Computed values

We ran DFT-r2SCAN on Ba6RhZn2 in P21/c and found that its magnetic moment is 0.04 μB/atom.
When orthorhombic CuNiF5 in Immm is calculated with r²SCAN+U, the magnetic moment is 0.00 μB/atom.